Simulation summary

1. MgSnSSe (11-20) surface in R3m, #160, d_slab = 5.9 Å: DFT (PBE) valence band maximum below the vacuum level 5.0 eV
2. MnSTe in Pca21, #29: HSE06 hybrid DFT calculated band gap 0.0 eV
3. Hf2Sn2S5O3 in Cm: DFT (PBE) electron effective mass m* 0.28 m_0
4. VPtS2Se2, isolated sheet: DFT (PBE) magnetic moment 0.2 Bohr magnetons per atom
5. ordered W0.25Mo0.75Se1.25Te0.75 in P3m1, #156, neutral H interstitial defect (H_{i}), supercell of 36 atoms: rev-vdW-DF2 (remark: doubtful) total spin magnetic moment of the cell 0.247 μ_B, largest on-site spin moment 0.057 μ_B
6. InTe in I4/mcm, #140, Zn replacing In (Zn_{In}) (4-fold site), 25% Zn-doped: DFT (PBEsol) a-axis length 7.958 Å, c lattice constant 7.010 Å, average distance from the dopant site to its 4 nearest neighbors 2.686 Å, ΔV/V (per-atom volumes) -8.705 %
7. ordered Cd0.4Zn0.6S in Cm, #8, neutral vacancy on the Zn sublattice (V_{Zn}) (site 2 of 3), supercell of 30 atoms: DFT (PBE) mean radial displacement of the defect's first coordination shell (positive outward) 0.061 Å, maximum host-atom displacement Δr_max 0.108 Å
8. ordered In0.5Ga0.5As0.5Sb0.5 (0 1 0) surface in Pmm2, #25, d_slab = 11.0 Å: DFT (PBE) specific surface energy 0.4 J/m2
9. ordered Ga0.5Al0.5P (11-20) surface in R3m, #160, d_slab = 5.8 Å: DFT (PBEsol) specific surface energy 1.0 J/m2
10. ordered Sn0.25Si0.75 (11-20) surface in R3m, #160, 6.1-Å-thick slab passivated with hydrogen: DFT-LDA (remark: doubtful: it includes the strain energy of another functional's geometry) surface energy referenced to the bulk and molecular H2 0.093 J/m2
11. NbP in I41md, (110) surface, 5.9 Å film: DFT (PBE) workfunction 3.9 eV
12. α-Fe (1 1 1) surface, d_slab = 4.0 Å: DFT (PBEsol) (remark: doubtful) density of states N(E) averaged over approximately E_F ± 0.2 eV 1.218 states/eV per atom
13. Cu4OSe in P-43m, #215: DFT (PBE) optical anisotropy Δn (n_e − n_o) 0.000
14. C15 CaNi2 in Fd-3m, #227, Hf replacing Ca (Hf_{Ca}), substituted fraction x = 1/8: PET-MAD-S 1.6 (machine-learned potential) substitution energy -0.9 eV
15. B3 AlP, neutral vacancy on the Al sublattice (V_{Al}), supercell of 32 atoms: DFT (PBEsol) (remark: doubtful: the moment doesn't fit the electron count, so bands are partly filled on this k-mesh) total spin magnetic moment of the cell 1.889 μ_B, largest on-site spin moment 0.181 μ_B
16. Al2AsBi (11-20) surface in R3m, #160, d_slab = 8.5 Å: DFT (PBEsol) average nearest-neighbor distance ⟨d_NN⟩ 2.528 Å, film thickness t from the outermost nuclear positions 7.556 Å, minimum nearest-neighbour distance 2.451 Å
17. ordered Ga0.5Al0.5N in P3m1, #156, C replacing N (C_{N}) (next to 1 Al and 3 Ga), substituted fraction x = 1/18: B3LYP calculated maximum bandgap in the neighbourhood of the Fermi energy 3.298 eV, calculated gap between the highest occupied and lowest unoccupied levels 0.000 eV, total spin magnetic moment of the cell 1 μ_B, largest on-site spin moment 0.262 μ_B
18. AgGaSeTe (11-20) surface in P3m1, #156, d_slab = 5.8 Å: PBE+D3(BJ) calculated min. direct gap 1.266 eV
19. Mg4Ag3Au in Im-3m, #229: EAM (force field) mean atomic volume 20 Å³/atom
20. Sn4S3O, isolated sheet: HSE06 hybrid DFT valence band maximum below the vacuum level 5.3 eV
21. Pb4SnS4Te in Cm, #8, neutral vacancy on the Pb sublattice (V_{Pb}) (site 1 of 4), 30-atom supercell, referenced to the pure elements: PW91 (remark: doubtful: it includes the strain energy of another functional's geometry) energy of formation 1.6 eV
22. ordered Hf0.25Zr0.25Ti0.5O2 in Pm, #6, N replacing O (N_{O}) (site 1 of 8), 6.25% N-doped: DFT-LDA total spin magnetic moment of the cell 0.999 μ_B, largest on-site spin moment 0.460 μ_B
23. ordered Ge0.5Si0.5O2 (0 0 1) surface in P21, #4, d_slab = 14.3 Å: DFT (PBE) valence band maximum below the vacuum level 8.1 eV
24. Mg2TiGeO6 in R3, #146: r2SCANh (remark: doubtful: it includes the strain energy of another functional's geometry) alloy formation enthalpy from the R-3 parent compounds MgTiO3 and MgGeO3 25.71 meV atom⁻¹
25. orthorhombic NiGe in Pnma, (001) surface, 8.6 Å film: DFT-LDA workfunction 4.8 eV
26. NaZnAs in P4/nmm, Pb substituting for Zn, 1 in 8: DFT (PBEsol) a-axis length 4.252 Å, c lattice constant 7.064 Å, average distance from the dopant site to its 4 nearest neighbors 2.833 Å, ΔV/V (per-atom volumes) 6.749 %
27. NaAgO (1 1 0) surface in F-43m, #216, d_slab = 4.0 Å: RPBE calculated min. direct gap 1.516 eV
28. In2Ga3AlSb3As3 in Cm, #8: MACE-MPA-0+D3(BJ) (machine-learned potential) polycrystalline longitudinal sound velocity 4.099 km s⁻¹, transverse elastic wave velocity in the polycrystal 2.180 km s⁻¹, Debye temperature from elastic constants 240.4 K
29. ordered Ge0.25Si0.75 (0 1 0) surface in Imm2, #44, 19.2-Å-thick slab passivated with hydrogen: HSE06@PBE calculated min. direct gap 1.134 eV
30. Cd2MgS3 (11-20) surface in P3m1, #156, d_slab = 4.1 Å: TPSS calculated band gap 2.8 eV
31. HgMnO3 in Pm-3m, #221: DFT (PBE) (remark: doubtful) density of states N(E) averaged over approximately E_F ± 0.4 eV 0.347 states/eV per atom, degree of spin polarisation around E_F 58.67 %
32. Hf4TiC5 in C2/m, (100) surface, 13.9 Å film: DFT (PBEsol) workfunction 3.8 eV